Calculated properties

AM05 run on PtNi3Si4 (#146) finished: D(E) averaged from about 0.2 eV below to about 0.2 eV above EF = 0.385 states/eV per atom